Calculated properties

Sc4IrAl3 [Pmmm, #47] by r²SCAN -> Ir-site Vzz -12.9 ×10²¹ V/m², η of the EFG at Ir 0.84, Ir quadrupolar coupling magnitude 254 MHz, highest Ir NQR frequency 141 MHz